Calculated properties

GGA-PBEsol predicts that N at the Σ3 (110) twist grain boundary in bcc Mo (1.19 solute atoms per nm²) (remark: the same calculation in r2SCAN missed its lab check) has an energy change on moving the solute from its most stable bulk Mo site to the most stable segregation site (negative if bound) of -1.35 eV.